DFT results

CdPb3Se4 (space group Pm-3m); PET-OMAD-S (machine-learned potential) (remark: doubtful: the cell and its end members may not have kept one structure); mixing energy relative to PbSe and CdSe in the Fm-3m structure: 35.81 meV per atom